Calculated properties

Within LC-ωPBE-D3(BJ)/SMD//B3LYP-D4, H3PO4-induced Ti–O bond scission in TiF3-OSi(OH)3 (a cluster representing titanium silicate) in water (3 further explicit waters, etchant at 1 mol/L, a path on which the metal first binds the new group) (remark: this method missed its lab check; includes the metal's uptake of water; the metal may hold too few waters; forms with a further bridge, which can be much lower, were left out) is found to have a Gibbs free energy of the product complex relative to the separated reactants at 25 °C of -36.7 kJ/mol.

An O atom (bonded to 1 In and 2 Ga; 3.43 Å from the defect) at interstitial H (charge -1; as H on metal; nearest metals Ga at 1.7 Å, Ga at 1.8 Å, Ga at 2.7 Å, Ga at 3.2 Å and Ga at 3.2 Å) in amorphous In-Ga oxide (In:Ga = 1:5) was studied in r2SCAN (remark: such values missed their lab check; a learned potential made the glass; usually not the lowest form at this charge), where its NQCC C_Q for ¹⁷O equals 5.04 MHz and its quadrupolar asymmetry parameter ηQ equals 0.31.

Ta on Hf's site next to Y on Hf's site in HfO2 (Pca21) (charge +1, spin 1/2, about C1 symmetry, nucleus: Hf with 7 O at 2.03 to 2.28 Å, 4.53 Å from the atom with the most spin) was studied in DD-PBE0 on HSE06 geometries (remark: the electron may be partly the host's own), where its integrated spin magnetization in the atom's Voronoi volume equals 0.001 electrons.

One impact of a neutral 25 eV Xe atom on surface obtained by adding 10.2 Cl atoms per nm² to pristine Si(100) with tilted dimers in p(2×2) order (incident along the normal, on a line that passes 1.55 Å from Cl 0.7 Å below the top and 1.81 Å from Cl 1.9 Å below the top, slab at 0 K) was studied in PBEsol on r2SCAN geometries (remark: not checked against measurements; one trajectory, not a mean), where its lasting change in total energy on going from the undisturbed target and free incident particle to the relaxed target plus any departed particles at rest equals 2.85 eV.

A Ga atom (bonded to 5 O; 3.88 Å from the defect) at an O vacancy holding one H (charge +1; as H on metal; the missing O was bonded to 2 Ga and 1 Zn; nearest metals Ga at 1.7 Å, Zn at 1.8 Å, Ga at 3.0 Å, Zn at 3.3 Å and Ga at 3.5 Å) in gallium zinc oxide (amorphous, 2 Ga per 1 Zn) was studied in r2SCAN (remark: not checked against measurements; a learned potential made the glass; without the cell's charged background, about 0.2 eV higher per unit of positive charge; with the core hole its sign may differ), where its initial-state chemical shift of the Ga 1s binding energy from its mean in the defect-free film equals -0.33 eV and its ΔEB(Ga 1s, initial state) with respect to the same site in the defect-free cell equals -0.04 eV.

Si on Al's site next to Zr on Al's site in alpha-Al2O3 (R-3c) (charge -2, atom: Al with 3 O at 1.79 Å, 2.4 Å from the defect) was studied in r2SCAN ΔSCF (remark: such values missed their lab check, which had only other elements), where its binding-energy shift of the Al 2p photoemission peak from its position in the defect-free material equals -1.70 eV, its initial-state Al 2p binding-energy shift with respect to the pristine crystal equals -1.29 eV and its final-state contribution to the Al 2p core-level shift relative to the perfect crystal equals -0.41 eV.

The etch step (*N)2SiF2 + CHF3(g) → (*N)SiF3 + *N(CHF2) (CHF3 breaking the Si-N back bond; once the site has reacted with 1 HF; the site also has a dative bond to *NH2) on β-Si3N4(0001) slab capped with 6.0 NH2/nm² and 6.0 NH/nm² (1.50 nm² cell) was studied in transition-state theory on r2SCAN+rVV10 (remark: this method missed its lab check on barriers), where its log10 of the reaction rate per free site in s⁻¹ from the gas phase at 1 Torr and 25 °C equals -42.3, its log10 of the reaction rate per free site in s⁻¹ from the gas phase at 1 Torr and 250 °C equals -23.8, its log10 of the reaction rate per free site in s⁻¹ from the gas phase at 1 Torr and 600 °C equals -13.7, its log base 10 of the per-second reaction rate constant of the adsorbed species at 25 °C equals -39.6, its log base 10 of the per-second reaction rate constant of the adsorbed species at 250 °C equals -17.9 and its log base 10 of the per-second reaction rate constant of the adsorbed species at 600 °C equals -6.3.

the aqueous species Co(C6H18N4)(H2O)2²⁺ (octahedral, quartet, ligand bound by 4 amine N; ligand, in any protonation state: triethylenetetramine) was studied in B3LYP-D4/C-PCM with no outer waters, where its d(O–H) of the most positively charged hydrogen equals 0.970 angstrom, its zero-point vibrational energy equals 828.9 kJ/mol and its coordination number of Co equals 6.

Within r2SCAN molecular dynamics, one impact of a neutral 25 eV Ar atom on siloxane-terminated bare α-quartz SiO2(0001) (incident along the normal, aimed at a point 0.1 Å from the highest Si atom, on a line that passes 1.57 Å from O at the top and 1.51 Å from O 0.1 Å below the top, slab at 0 K, depths below the host's highest atom, negative above it) (remark: one trajectory, not a mean) is found to have a projectile KE after 1.2 fs of 25.03 eV, a projectile KE after 7.1 fs of 24.85 eV, a projectile KE after 13.1 fs of 23.39 eV, a projectile KE after 19.5 fs of 16.23 eV, a projectile KE after 24.4 fs of 5.15 eV and a projectile KE after 38.5 fs of 1.69 eV.

Within HSE06, Zn on Hf's site near the interface of amorphous HfO2 on amorphous In3GaZn2O8 (0.9 Å into the amorphous HfO2 from interface 2, at a site bonded to 8 O, Fermi level at the VBM of amorphous In3GaZn2O8, against hcp Zn and hcp Hf) (remark: one site in one model; includes a wider rearrangement of the stack; a hybrid's energy for a metal is a doubtful reference; not checked against measurements) is found to have an E^f (q = +1) of 8.22 eV and an E^f (q = 0) of 9.04 eV.

Within DD-r2SCAN, Mn on Hf's site in HfSiO4 (I41/amd) (net spin 3 μB at charge 0 and 4 μB at charge -1) is found to have a (0/1−) defect level above the top of the valence band of 1.67 eV and a (0/1−) defect level below the bottom of the conduction band of 6.91 eV.

an orthorhombic (Pca2_1) Hf0.5Zr0.5O2(001) ferroelectric capacitor with Ti-terminated TiN(111) electrodes at zero bias (8 cation planes thick, ordered alloy, rock-salt TiN strained to fit the film, abrupt single-domain model, polarization counted from cubic fluorite, with 1/2 O added and 1/2 H added for each outermost cation at its top interface, polarized away from the top interface, at the interface that the polarization points away from) was studied in r2SCAN+rVV10 (remark: not checked against measurements; the film became distorted at an interface), where its distance between the film's outermost cation plane and the first electrode plane equals 2.89 angstrom, its vertical buckling in the electrode's terminating layer at the interface equals 0.24 angstrom, its Bader charge summed over the near half of the electrode, per interface area equals 10.15 e/nm², its mean Bader charge q_Bader of the film's outermost H equals -0.60 e, its mean Bader charge q_Bader of the film's outermost O equals -1.37 e and its max. height of film H above the film's terminating cation layer equals 1.57 angstrom.

Si3Ge in the P-4m2 structure with 12.5% Pb occupancy of the Ge sublattice (1.5×10²¹ cm⁻³) (ordered alloy, periodic array of neutral dopants, at the undoped r2SCAN lattice, no spin-orbit coupling) was studied in r2SCAN (remark: not checked against measurements), where its electron–dopant coupling strength (RMS matrix element × cell volume, Δk = 1.14 Å⁻¹, 0.20 eV from the CB edge) equals 48 eV Å³.

A Cl atom (bonded to Sn; one of 2 alike) of intact adsorbed SnCl4 on Ir(111) slab with a p(2×2) array of O adatoms in threefold fcc positions (¼ monolayer) (coverage 0.98 per nm²) was studied in r2SCAN on r2SCAN+rVV10 geometries (remark: at best metastable, as a reacted form is lower), where its initial-state Bader charge of Cl (no core hole) equals -0.51 e, its atoms-in-molecules (AIM) charge on Cl with the core vacancy present and its charge counted equals 0.07 e, its gain in QTAIM electron population of the adsorbate due to the core hole (exaggerates the charge transfer) equals 0.72 and its initial-state Cl 2p3/2 CLS range over like atoms (max − min) equals 0.15 eV.

Within r2SCAN, interstitial N at the coincidence interface of tetragonal MoSi2(110) with O-terminated α-quartz SiO2(0001) (one solute atom per 1.59 nm², matched at 9:7 surface cells, rotated by 19°, SiO2 strained by 4.4% and 4%) (remark: not checked against measurements; an idealized interface, with no sites tried inside the SiO2; the partner has distorted; the conductor would break within itself first; the fracture surfaces are metastable; the bare oxygen-rich face may have a lower form) is found to have an E_seg^FS, interstitial solute from bulk MoSi2 to the MoSi2 fracture surface (negative = bound) of -4.60 eV.

A Hf_{Zr}-Al_{Zr} pair in monoclinic zirconium oxide (P2_1/c) (charge -1, atom: Al with 6 O at 1.86 to 2.13 Å, part of the defect) was studied in r2SCAN ΔSCF (remark: such values missed their lab check, which had only other elements), where its Al 2p BE shift referenced to the aluminum-on-zirconium defect with charge -1 equals 0.01 eV, its initial-state Al 2p binding-energy shift with respect to the Al_Zr defect with charge -1 equals 0.01 eV and its Al 2p XPS shift due to final-state effects (referenced to aluminum substituting for zirconium in the -1 charge state) equals 0.00 eV.

SiH3N(CH3)2 adsorbed on Si-terminated NbSi2(10-12) precovered with 16.3 F per nm² (1.53 nm² cell) was studied in optB88-vdW//rev-vdW-DF2 (remark: the same calculation in rev-vdW-DF2 missed its lab check on clean surfaces; the surface itself rearranges; it may split as it lands; an adsorbed state may be short-lived; the layer has a lower arrangement that the search missed; may include a further rebuilding of the surface; it binds differently on the clean surface), where its ΔE_ads relative to the clean surface (positive = weaker adsorption) equals 0.83 eV.

an As vacancy near the interface of Al2O3 on In0.5Ga0.5As(110) (7.1 Å into the In0.5Ga0.5As from interface 1, the upper (110) face of In0.5Ga0.5As against Al2O3, at a site bonded to 2 Ga + 2 In, Fermi level at the VBM of In0.5Ga0.5As, against grey As) was studied in HSE06 (remark: one site in one model; includes a wider rearrangement of the stack; not checked against measurements), where its E^f (q = -2) equals 4.48 eV and its E^f (q = -3) equals 5.50 eV.

The reaction Ga* + 3 F* + 3 Si(CH3)3(OCH3)(g) → Ga(OCH3)3(g) + 3 SiF(CH3)3(g) at the added Ga atom (originally bonded to 6 F) on GaF3(01-12) slab with one more GaF3 unit (2.01 nm² cell) was studied in r2SCAN+rVV10 (remark: this method missed its lab check on which materials etch), where its ΔE_rxn per atom removed (overall reaction) equals 2.17 eV.

Within r2SCAN+rVV10, the reaction O-AlMe(OiPr)* + H2O → O-Al(OH)(OiPr)* + CH4 (co-reactant's ligand exchange; following O-H* + AlMe2(OiPr) → O-AlMe(OiPr)* + CH4; the grafted Al is bonded to one O and one OH of the surface) on OH-covered a-Ta2O5 with 4.7 OH nm⁻² (1.27 nm² cell) (remark: this method missed its lab check on barriers; one patch of a glass that a learned potential made) is found to have a transition-state energy relative to the adsorbed state of 0.93 eV, a ΔE‡ measured from the infinitely separated reactants of 0.18 eV and a ΔE‡_rev (referenced to an intermediate) of 1.92 eV.

the loss of one Cl atom from adsorbed AlCl2 to the Rh(100) surface, leaving AlCl* and Cl* was studied in RPBE//rev-vdW-DF2 (remark: this method puts whole depositions too far uphill), where its reaction energy with each species adsorbed separately equals -0.45 eV.

Within transition-state theory on rev-vdW-DF2//r2SCAN+rVV10, the reaction AsH2C(CH3)3(g) + CH3* → AsHC(CH3)3* + CH4(g) (exchange with a surface group; the molecule's H atom bonds to the surface group's C atom, and the rest of the molecule stays on the surface) at a surface Ga atom on otherwise clean GaP(001) with the 2×4 mixed-dimer reconstruction (a neighbouring P bears H, 2.36 nm² cell) (remark: not checked against measurements; the barrier may be largely the molecule's release from another site) is found to have a base-10 log of the elementary-step rate constant, in s⁻¹, from the adsorbed initial state at 400 °C of -0.5, a base-10 log of the elementary-step rate constant, in s⁻¹, from the adsorbed initial state at 550 °C of 1.8 and a base-10 log of the elementary-step rate constant, in s⁻¹, from the adsorbed initial state at 700 °C of 3.4.

W-site Rh at an edge dislocation with b ∥ ⟨100⟩ in tungsten (Im-3m) (Burgers vector ⟨100⟩, line along ⟨011⟩, glide plane (011), one defect per 8.9 Å of line) was studied in r2SCAN on PBEsol geometries (remark: this method missed its lab check), where its segregation energy to the dislocation, sign chosen so that positive means attraction equals 1.97 eV.

gaseous As(NMe2)3 (name: tris(dimethylamino)arsine) was studied in binary-encounter-Bethe (BEB) theory on G0W0 levels//ωB97X-D3(BJ) (remark: not checked against measurements), where its E(σ_max) for electron-impact ionization equals 72 eV.

An In atom (bonded to 5 O; 3.10 Å from the defect) at an O vacancy holding two H (charge +2; as one H on metal and a hydroxyl; the missing O was bonded to 4 Zn; nearest metals Zn at 1.7 Å, Zn at 2.0 Å, Zn at 2.2 Å, Zn at 2.6 Å and In at 3.1 Å) in amorphous In-Zn oxide (In:Zn = 1:5) was studied in HSE06 on r2SCAN geometries (remark: such values missed their lab check, which had only other elements; a learned potential made the glass; includes a lasting rearrangement of the glass), where its C_Q(¹¹⁵In) equals -220 MHz.

An ordered monolayer of the alcohol C10H5F17O (R-OH → RO* + ½ H2, R = 1H,1H,2H,2H-perfluorodecyl) on bare Co(0001) (3.17 molecules per nm², 1 per cell) was studied in optB88-vdW on rev-vdW-DF2 geometries (remark: not checked against measurements; uncertain by about 0.2 μB), where its spin moment change Δms of the FM slab on coating equals 0.0 μB per molecule.

Within HSE06, K_{i} in galena (lead sulphide) is found to have a distance between K and its nearest neighbor S in the +1 charge state of 2.88 angstrom.

a 5-atom Zn cluster on bare Ge(100), with buckled dimers (p(2×2)) (unreacted with the surface) was studied in PBEsol (remark: the same calculation in r2SCAN+rVV10 missed its lab check), where its E_upright/heaped − E_flat equals 1.22 eV.

The reaction Ge-Se + CH3OH → Ge-OCH3 + H-Se of one molecule with one Ge-Se bond in amorphous GeSe (at one 2.4 Å bond picked as typical, with the attacked Ge bonded to 2 Se and 2 Ge, and the leaving Se to 2 Ge at an angle of 96° to the bond) was studied in rev-vdW-DF2 on r2SCAN+rVV10 geometries (remark: not checked against measurements; a learned potential made the glass), where its pre-reactive complex energy relative to the separated reactants (free molecule and empty glass) equals -0.71 eV.

Within r2SCAN with HSE06 band edges, Pd_{i} in FeSi-type ruthenium monosilicide (P2_13) (remark: a lower state may be missing; a further charge may be stable; this method missed its lab check) is found to have a maximum stable charge state, q_max of 0.00 e and a lower limit of the stable charge states of -1 e.

An O atom (bonded to 3 In; 3.35 Å from the defect) at interstitial H (charge -1; as a hydroxyl; nearest metals Zn at 2.5 Å, Zn at 2.6 Å, Ga at 2.6 Å, Zn at 2.7 Å and Zn at 3.0 Å) in amorphous In-Ga-Zn oxide (In:Ga:Zn = 5:1:6) was studied in r2SCAN (remark: such values missed their lab check; a learned potential made the glass; it may ionize in a larger cell; metals trap two of the electrons, and in HSE06 such forms are almost never as stable as charge +1; includes a lasting rearrangement of the glass), where its NQCC C_Q for ¹⁷O equals 5.67 MHz and its quadrupolar asymmetry parameter ηQ equals 0.34.

Within PBE0-D3(BJ) on r2SCAN+rVV10 geometries, the reaction Si-Si + H2 → Si-H + H-Si of one molecule with one Si-Si bond in amorphous Si44O66 cell representing SiOₓ at x = 1.5 (at one 2.34 Å bond picked as typical, with the attacked Si bonded to 2 O and 2 Si, and the leaving Si to 4 Si at angles of 96°, 97° and 104° to the bond) (remark: barely checked against measurements; the glass is a bond-switching model; other bonds change too; probably about 0.2 eV too low, to judge by coupled cluster on molecules) is found to have an energy of the activated complex relative to the free gas and the bare glass of 2.32 eV and an activation barrier ΔE‡ referenced to the molecule's most stable precursor state at the bond of 2.05 eV.